Simulation summary

BaMn$_{2}$HfO$_{6}$ (R3) | PBE | net magnetization 0.20 Bohr magnetons per atom
NiCu$_{2}$Al$_{3}$ (Fmm2) | PBEsol | mean density of states in a window of roughly ±0.2 eV centred on E$_{F}$ 0.428 states/eV per atom
Ba2TiSiO6 (Fm-3m) | MACE-MPA-0+D3(BJ) (machine-learned potential) (remark: without LO-TO splitting) | highest Γ-point phonon frequency 678 1/cm
MgCdSSe (Pmm2) | PBEsol | lowest optical-branch frequency at the BZ center (negative for an imaginary mode) 61.84 1/cm | ⟨ε$_{∞}$⟩ 5.522
cubic perovskite CsHgF$_{3}$ | GW (G0W0@PBE) | computed min. direct gap 4.327 eV
Al8As7Sb (Pm), +2.4% uniaxial strain along [010] | TPSS | directional harmonic mean hole mass ⟨1/m$_{h}$*⟩⁻¹ 0.323 m_e
Sr$_{2}$TiMnO$_{6}$ (Fm$\bar{3}$m), ε$_{biax}$ = +2.4% in the (001) plane, all other strains zero | LDA (remark: doubtful) | directional harmonic mean hole mass ⟨1/m$_{h}$*⟩⁻¹ 2.629 m_e | strain energy 17.53 meV/atom
MgSnO$_{2}$ (P4mm) | r2SCAN+D3(BJ) | relative energy E$_{rel}$ (reference: Imma ordering) 14.27 meV/atom